First-principles data

When Rb3GaO3 (C2/m) is calculated with r2SCANh, the ΔHf is -1.72 eV atom⁻¹. When BaSeF (Cmce) is calculated with HSE06, the theoretical band gap is 2.01 eV. We ran r2SCAN+rVV10 on BaTi4Se8 (R-3m) and found that its a-axis plasma frequency is 2.11 eV, its ωp,b is 2.11 eV, its plasma frequency ωp along c is 0.36 eV and its largest plasma energy ħω_p along any direction is 2.11 eV. When CsAgTe2 (C2/m) is calculated with r2SCAN+rVV10, the bulk modulus is 20 GPa. When Nb5Ge3B (P63/mcm) is calculated with r2SCAN, the total magnetic moment per atom is 0.00 μ_B/atom. When CuZn2AlTe4 (I-42m) is calculated with HSE06, the theoretical lowest direct bandgap is 2.15 eV, the theoretical band gap with SOC is 1.91 eV, the theoretical density is 5.36 g/cm³ and the energy relative to competing phases is 1 meV per atom. We ran Boltzmann equation in r2SCAN+U on CaVO2 (R-3m) and found that its proportion of κ_lat due to intermode phonon tunnelling at 300 K (Boltzmann transport, r²SCAN+U) is 0.38 % and its mode-averaged phonon linewidth normalized by frequency at 300 K in r2SCAN with a Hubbard U correction is 0.7 %. We ran r2SCAN+rVV10 with spin-orbit coupling on Ca3Bi2O (Cmcm) (element: Bi) and found that its principal component of the electric field gradient at the bismuth nucleus is 76.09 10²¹ V/m², its asymmetry parameter of the electric field gradient at the bismuth site is 0.09, its ²⁰⁹Bi nuclear quadrupole coupling constant (NQCC) is 776.4 MHz and its highest ²⁰⁹Bi NQR frequency is 129.3 MHz. We ran r2SCAN on a (102)-oriented surface of LaNi3In6 (Pmmn) (without spin polarization) and found that its surface energy is 1.07 J m-2. When Ho3TlN (Pm-3m) is calculated with r2SCAN, the difference in %R between polarizations (λ = 633 nm) is 0 points. When chalcopyrite LiGaTe2 (I-42d) is calculated with DD-RSH-CAM with spin-orbit coupling, the theoretical band gap is 2.65 eV. Measurements on it find a band gap of 2.31 eV (chalcopyrite). When ordered ZnSn0.5Ge0.5N2 (Pmn21) is calculated with r2SCANh, the static dielectric constant κ is 10.4. When Hf2NbC3 (P-3m1) is calculated with the Boltzmann equation for a metal (on r2SCAN's electron-phonon coupling, with PBEsol's spin-orbit correction), the r2SCAN electron mean free path at 300 K, including any spin-orbit correction is 5.5 nm, the ρph(300 K) from r2SCAN with any SOC correction is 27.13 micro-ohm cm, the r2SCAN resistivity of a square wire of width 8 nm at 300 K, including any spin-orbit correction is 46.8 micro-ohm cm, the Drude relaxation time at 300 K (r2SCAN, with any spin-orbit correction) is 7.9 fs, the resistivity along the most resistive direction divided by that along the least resistive (r²SCAN, any spin-orbit correction included) is 1.04 and the r2SCAN electron-phonon resistivity at 300 K in the lowest-resistivity direction, including any SOC correction is 26.45 micro-ohm cm. When Th3Pt (Pnma) is calculated with r2SCAN, the ΔHf is -0.62 eV atom⁻¹. We ran Boltzmann equation in r2SCAN, with Se's mass set to 32 on wurtzite magnesium selenide (temperature: 300, mass of: Se, mass: 32.0) and found that its r2SCAN Boltzmann-transport lattice thermal conductivity κ_lat at 300 K, averaged over x, y and z, with the mass of one element artificially changed is 29.18 W/mK, its phonon thermal conductivity κph in the highest-κ direction at 300 K, from the Boltzmann equation with r2SCAN and a modified mass for one element is 29.90 W/mK, its κ_lat along the lowest-conductivity axis (T = 300 K, BTE, r²SCAN, mass of one atomic species changed) is 28.82 W/mK, its κ_lat anisotropy ratio (max/min) at 300 K from the r2SCAN phonon BTE with mass substitution on a single element is 1.04, its isotopically pure average lattice thermal conductivity at 300 K (r2SCAN, BTE, one element's mass changed) is 31.11 W/mK and its mean relative phonon linewidth at 300 K (BTE, r2SCAN, one element's mass changed) is 0.76 %. We ran Boltzmann equation in r2SCAN+U on double perovskite NiMnSc2O6 (remark: without scattering by spins) and found that its κL,max/κL,min (r2SCAN+U, 300 K) is 1.23, its r2SCAN+U phonon thermal conductivity at 300 K in the direction of poorest heat conduction is 4.39 W/mK and its average lattice thermal conductivity at 300 K from the Boltzmann transport equation with r2SCAN+U is 4.93 W/mK.